Task: estimate the LDA result for the (110) surface of TiRuNiAl (space group P4mm) (8.6 Å film).
Answer: WF 4.76 eV

Q: What does GGA-PBEsol give for the (0001) surface of Mg3Sn (space group P63/mmc) (10.3 Å film)?
A: The WF is 3.69 eV.

Q: What does GGA-PBE give for a (001)-oriented surface of manganese metal (space group Fm3̄m, No. 225) (slab thickness = 7.0 Å) (remark: doubtful)?
A: The WF is 4.66 eV.
When Mn (I-43m) is measured, the work function is 4 eV.

Task: estimate the GGA-PBE result for the (100) surface of Mg4PdZn (space group C2/m) (15.1 Å film).
Answer: WF 3.25 eV

Q: What does revPBE give for a (112̄0)-oriented surface of TaMoCN (space group P3m1, No. 156) (slab thickness = 5.9 Å)?
A: The WF is 3.67 eV.

Task: estimate the r²SCAN result for the (110) surface of RuIrCo3 (space group I4mm) (7.4 Å film) (remark: doubtful).
Answer: WF 4.78 eV

Q: What does r²SCAN give for Br substituting for Te (6-fold site) in a sheet of Sb2Te3 (16.7% Br)?
A: The WF is 4.08 eV.

Task: estimate the r²SCAN result for a (010)-oriented surface of Ti₂HfCN₂ (space group Imm2, No. 44) (slab thickness = 6.5 Å).
Answer: WF 2.93 eV

Q: What does rev-vdW-DF2 give for a 2D sheet of Sb₃GaSe₄Te₂ (space group Cm, No. 8) (2L) (remark: doubtful)?
A: The WF is 4.98 eV.

Q: What does r²SCAN give for a neutral Br vacancy (V(Br)) in a sheet of Ca₂CuO₂Br₂ (28 atoms per supercell) (remark: doubtful)?
A: The WF is 4.72 eV.

Q: What does GGA-PBEsol give for the (100) surface of Pt2Mo-type VNi2 (space group Immm) (5.0 Å film)?
A: The WF is 4.53 eV.

Task: estimate the GGA-PBE result for a (110)-oriented surface of rock-salt zinc(II) oxide (space group Fm3̄m, No. 225) (slab thickness = 10.7 Å).
Answer: WF 5.12 eV
When ZnO (P63mc) is measured, the work function is 4.3 eV (approximate, electron transport layer).

Task: estimate the GGA-PBE result for a (001)-oriented surface of AlCu (space group C2/m, No. 12) (slab thickness = 21.6 Å).
Answer: WF 4.41 eV

Task: estimate the vdW-DF2 result for a (110)-oriented surface of body-centered cubic potassium metal (slab thickness = 3.7 Å) (remark: doubtful: the k-mesh, or the interpolation on it, may be too coarse).
Answer: WF 1.51 eV
Experimentally, it has a work function of 2.39 eV (single crystal, (110) face).

Task: estimate the r²SCAN result for a 2D sheet of HfSnS₂Se₂ (space group Pm, No. 6) (number of layers: 1) (remark: doubtful).
Answer: WF 6.12 eV

Task: estimate the GGA-PBE result for a (001)-oriented surface of Ni₂GeSi (space group P2₁/m, No. 11) (slab thickness = 17.0 Å).
Answer: WF 4.43 eV

Q: What does GGA-PBE give for a (0001)-oriented surface of LiAg₂ (space group P3̄m1, No. 164) (slab thickness = 6.8 Å)?
A: The WF is 4.18 eV.

Task: estimate the GGA-PBEsol result for a (101̄0)-oriented surface of beta-diniobium nitride (slab thickness = 13.7 Å).
Answer: WF 3.88 eV

Task: estimate the GGA-PBE result for a (111)-oriented surface of L12 NbIr₃ (slab thickness = 4.5 Å).
Answer: WF 4.82 eV

Q: What does GGA-PBE give for a (100)-oriented surface of YFe₂Si₂ (space group I4/mmm, No. 139) (slab thickness = 3.9 Å) (remark: doubtful)?
A: The WF is 4.32 eV.

Q: What does GGA-PBE give for a (111)-oriented surface of Co₃Al (space group Pm3̄m, No. 221) (slab thickness = 8.1 Å)?
A: The WF is 4.77 eV.

Task: estimate the GGA-PBE result for the (110) surface of L10 AuAg (space group P4/mmm) (4.1 Å film).
Answer: WF 4.84 eV

Q: What does GGA-PBEsol give for a (112̄0)-oriented surface of GaAlPSb (space group R3m, No. 160) (slab thickness = 6.2 Å)?
A: The WF is 5.03 eV.

Task: estimate the GGA-PBE result for the (001) surface of IrPtSi2 (space group P21/m) (6.1 Å film).
Answer: WF 4.43 eV

Q: What does revPBE+D3(BJ) give for a (110)-oriented surface of 3C-elemental silver (slab thickness = 5.7 Å)?
A: The WF is 4.01 eV.
In the lab, it shows a work function of 4.5 eV (single crystal, (110) face).

Q: What does GGA-PBEsol give for a (010) film of Fe2Co (about 8 Å thick ({110} on the underlying cubic axes), with Cu for the outermost Fe)?
A: The WF is 4.83 eV.

Task: estimate the revPBE result for Bi replacing Mo (Bi(Mo)) in a sheet of NbMoS₄ (biaxial strain ε∥ = -1%, Bi doping level 25%).
Answer: WF 5.75 eV

Task: estimate the GGA-PBEsol result for the (111) surface of Rb2OsBr6 (space group Fm-3m) (17.9 Å film).
Answer: WF 5.03 eV

Q: What does LDA give for the (11-20) surface of IrCo (space group R-3m) (7.8 Å film)?
A: The WF is 4.96 eV.

Q: What does r²SCAN give for the (11-20) surface of Ni2SbAs (space group P-6m2) (5.6 Å film)?
A: The WF is 4.77 eV.

Q: What does r²SCAN give for a (001)-oriented surface of platinum digermanide (space group Pnnm, No. 58) (slab thickness = 5.8 Å)?
A: The WF is 4.67 eV.

Task: estimate the GGA-PBE result for the (0001) surface of Sn (space group P63/mmc) (15.3 Å film, hydrogen-capped).
Answer: WF 4.55 eV